Computed values

Within r2SCAN meta-GGA, Zr_Hf (site 1 of 2) in CaHf3N4 (P63/mmc) (x_Zr = 16.7%) is found to have a density of states within about 0.4 eV of the Fermi level of 0.224 states/eV per atom. Fe_Cu in Hf4PdCu (Cmmm) (substituted fraction x = 1/6) was studied in r2SCAN meta-GGA, where its density of states within about 0.4 eV of the Fermi level equals 0.645 states/eV per atom. Within r2SCAN+rVV10, a neutral Mn-on-Ge antisite (10-fold site) in Mn12Ge5 (R32) (34-atom cell) is found to have a density of states within about 0.4 eV of the Fermi level of 0.693 states/eV per atom, a spin polarisation near the Fermi level of -45.29 %, a net spin moment of the cell of 87.57 μB and a largest spin moment on one atom of 3.843 μB. Cd substituting for Mg (site 1 of 2) in Mg4Sc5Ni (P4/mmm) (12.5% Cd) was studied in r2SCAN meta-GGA, where its density of states within about 0.4 eV of the Fermi level equals 0.863 states/eV per atom. Within HSE06 hybrid DFT, Pt substituting for Co in C15 TiCo2 (Fd-3m) (1 in 16) is found to have a density of states within about 0.4 eV of the Fermi level of 0.887 states/eV per atom. Fe6Co2Pd3Ni (P4mm) was studied in OFR2, where its density of states within about 0.4 eV of the Fermi level equals 0.725 states/eV per atom, its spin polarisation near the Fermi level equals -58.34 % and its largest spin moment on one atom equals 3.002 μB. Within r2SCAN+SOC, Zr11TaCo2Ga4 (Amm2) is found to have a density of states within about 0.4 eV of the Fermi level of 0.988 states/eV per atom. Mg substituting for Co in Co2HfSi2 (I4/mmm) (1 in 10) was studied in r2SCAN+rVV10, where its density of states within about 0.4 eV of the Fermi level equals 0.486 states/eV per atom. Within TM, Si_C in Nb2CN (P-6m2) (substituted fraction x = 1/8) is found to have a density of states within about 0.4 eV of the Fermi level of 0.408 states/eV per atom. Within DFT (PBEsol), Cu_Ni in HfPdNiAl (P63mc) (substituted fraction x = 1/8) is found to have a density of states within about 0.4 eV of the Fermi level of 0.533 states/eV per atom. Within DFT (PBEsol), Mn_Ir in Ti2IrSi2 (C2/m) (substituted fraction x = 1/6) is found to have a density of states within about 0.4 eV of the Fermi level of 0.647 states/eV per atom. ScMo2Al2In2 (Imm2) was studied in SCAN, where its density of states within about 0.4 eV of the Fermi level equals 0.493 states/eV per atom. Within r2SCAN+SOC, NbV2W3Mo6 (Cmmm) is found to have a density of states within about 0.4 eV of the Fermi level of 0.526 states/eV per atom. Within BEEF-vdW, neutral Vac_S (site 2 of 3) in Ti2Pt2S3Se5 (Pm) (24-atom host supercell) is found to have a density of states within about 0.4 eV of the Fermi level of 0.365 states/eV per atom. Within MS-B86bl, Cl_C in Hf6CN (P-31c) (x_Cl = 16.7%) is found to have a density of states within about 0.4 eV of the Fermi level of 0.641 states/eV per atom. Within r2SCAN meta-GGA, Pt substituting for Pd (next to 10 Cu and 2 Pd) in Pd5Cu7 (C2/m) (6.67% Pt) is found to have a density of states within about 0.4 eV of the Fermi level of 0.480 states/eV per atom.